First-principles data

With LAK, we obtain for ordered CdSe0.375Te0.625 [Pm, No. 6] (ordered Pm structure with 50% unlike-atom pairs) (remark: doubtful: it includes the strain energy of another functional's geometry) a configurational energy relative to the ordered Pm structure containing 46% unlike pairs of -5.007 meV atom⁻¹.

Calculations on Sb2SSeI2 [Pmn21, No. 31] (shear strain of +5.4% between the [100] and [001] directions) with PBEsol+D3 (remark: doubtful: the k-points may have missed a band edge, or a crossing of bands) yield an electron effective mass of 0.33 mₑ.

With HSE06@PBE, we obtain for Mg5ZnO6 [Cmmm] a calculated minimum direct band gap of 5.610 eV.

With vdW-DF, we obtain for CuBr2 [P-3m1] a net magnetization of 0.33 μB per atom.